Calculated properties

r2SCAN meta-GGA run on RhZnSn (P4/nmm), 119Sn Mössbauer spectrum finished: isomer shift against CaSnO3 or SnO2 (Sn) = 1.86 mm/s, quadrupole splitting (Sn) = -0.07 mm/s, field gradient Vzz (Sn) = 0.80 ×10²¹ V/m², field gradient's asymmetry (Sn) = 0.00
r2SCAN meta-GGA run on V2CrRh (P4/mmm) finished: states at the Fermi level per eV per atom of its element (V 3d) = 0.88, states at the Fermi level per eV per atom of its element (Cr 3d) = 0.24, states at the Fermi level per eV per atom of its element (Rh 4d) = 0.43
r2SCAN meta-GGA run on Mg8RuPd2 (Immm) finished: quadrupole coupling size (Pd) = 64.7 MHz, highest NQR line (Pd) = 17.2 MHz
r2SCAN meta-GGA run on SrGaGe (P63/mmc) finished: mean Bader basin volume (Sr) = 20.1 Å³, mean Bader basin volume (Ga) = 23.8 Å³, mean Bader basin volume (Ge) = 30.8 Å³
r2SCAN meta-GGA run on LiPaU2S4 (P2/m) finished: states at the Fermi level per eV per atom of its element (Pa 6d) = 0.35, states at the Fermi level per eV per atom of its element (Pa 5f) = 1.86, states at the Fermi level per eV per atom of its element (U 6d) = 0.51, states at the Fermi level per eV per atom of its element (U 5f) = 0.75, states at the Fermi level per eV per atom of its element (S 3p) = 0.047
r2SCAN meta-GGA run on UNi2P2 (I4/mmm) finished: states at the Fermi level = 0.48 per eV per atom
r2SCAN+rVV10 run on C10H16BrCuN4S2 (C2/c) finished: electrons per atom (filled shells, C 2p) = 2.8, band centre from the valence band top (filled shells, C 2p) = -6.42 eV, electrons per atom (filled shells, S 3p) = 4.5, band centre from the valence band top (filled shells, S 3p) = -2.81 eV, electrons per atom (filled shells, Br 4p) = 5.7, band centre from the valence band top (filled shells, Br 4p) = -2.06 eV
r2SCAN meta-GGA run on SrIr2Ga2 (Fddd) finished: states at the Fermi level = 0.018 per eV per atom
r2SCAN meta-GGA run on Y4RhZn3 (P4/mmm) finished: mean Bader basin volume (Y) = 16.8 Å³, mean Bader basin volume (Rh) = 28.0 Å³, mean Bader basin volume (Zn) = 26.8 Å³
r2SCAN shifted to the HSE06 gap run on AgVWO6 (P-31c) finished: refractive index at long wavelengths = 2.83, electronic permittivity = 8.03, refractive index at 589 nm = 3.82, birefringence at long wavelengths = 0.061, birefringence at 589 nm = 0.056, onset of direct absorption at 1 per μm = 1.69 eV
r2SCAN+rVV10 shifted to the HSE06 gap run on Rb2Tl3InBr6 (C2/m) finished: refractive index at long wavelengths = 2.02, electronic permittivity = 4.06, refractive index at 589 nm = 2.12, birefringence at long wavelengths = 0.004, birefringence at 589 nm = 0.007, Abbe number = 12
r2SCAN meta-GGA run on double perovskite LiLa2OsO6 finished: quadrupole coupling size (La) = 51.5 MHz, highest NQR line (La) = 10.8 MHz
HSE06 hybrid DFT run on CsK6O2 (P-31m) finished: computed band gap = 0.00 eV
r2SCAN meta-GGA run on Y3FeCo8 (R-3m) finished: nearest neighbours (Co–Co) = 2.37 Å, nearest neighbours (Fe–Co) = 2.50 Å, nearest neighbours (Y–Co) = 2.93 Å
r2SCAN meta-GGA run on Sc3MoC3 (Cmcm) finished: mean interband ε2 from 800 to 2500 nm = 16
r2SCAN+U run on Na2UMoO6 (P21/c) finished: site moments (U) = 0.19 μB, site moments (Mo) = 1.06 μB
r2SCAN meta-GGA run on V6AlSb (Pm-3) finished: log moment slope with log volume = 0.19, hydrostatic bulk modulus = 175 GPa
r2SCAN meta-GGA run on Mg3Pt2Ga (Ibam) finished: resistivity times mean free path along worst axis = 16.1 ×10⁻¹⁶ Ω m²
r2SCAN meta-GGA run on Sc6Ru5As (Immm) finished: interband ε2 (3 eV) = 16, interband ε2 (5 eV) = 13
r2SCAN meta-GGA run on Eu2PdGe (Amm2) finished: nearest neighbours (Pd–Ge) = 2.55 Å, nearest neighbours (Eu–Ge) = 3.08 Å, nearest neighbours (Eu–Pd) = 3.08 Å
r2SCAN meta-GGA run on Ge5SeS4 (C2/m) finished: interband ε2 (0.5 eV) = 7.0, interband ε2 (0.75 eV) = 13, interband ε2 (1 eV) = 18, interband ε2 (1.25 eV) = 25, interband ε2 (1.5 eV) = 37, interband ε2 (2 eV) = 42
r2SCAN meta-GGA run on Sc4ZrRu5 (P4/mmm) finished: states at the Fermi level per eV per atom of its element (Sc 3d) = 0.38, states at the Fermi level per eV per atom of its element (Zr 4d) = 0.33, states at the Fermi level per eV per atom of its element (Ru 4d) = 0.51
r2SCAN meta-GGA run on TaV2Al4 (I4/mmm) finished: states at the Fermi level per eV per atom of its element (Ta 5d) = 1.52, states at the Fermi level per eV per atom of its element (V 3d) = 0.83, states at the Fermi level per eV per atom of its element (Al 3p) = 0.10
r2SCAN meta-GGA run on Ni5AlSe8 (F-43m) finished: volume = 18.8 Å³ per atom